Calculated properties

Compound	System	Method	Remark	¹¹⁵In quadrupolar coupling constant C_Q [MHz]	EFG tensor asymmetry
amorphous InGaZnO4 with a low mass density of 4.75 g cm⁻³	In atom (bonded to 6 O; 3.88 Å from the defect) at an O vacancy (charge +2; the missing O was bonded to 3 In; nearest metals In at 2.2 Å, In at 2.3 Å, In at 2.6 Å, Ga at 3.3 Å and Zn at 3.7 Å)	DFT (r2SCAN)	such values missed their lab check, which had only other elements; a learned potential made the glass; includes a lasting rearrangement of the glass	-227	0.53